{"compound": "CrFe", "space_group": "P4/mmm", "system": "superlattice period 3 + 3", "method": "DFT (PBEsol)", "(ρλ)_avg over directions [10⁻¹⁶ Ω m²]": 9.742, "product of resistivity and electron mean free path in the ab plane [10⁻¹⁶ Ω m²]": 8.697, "ρ × λ parallel to the c axis [10⁻¹⁶ Ω m²]": 12.82}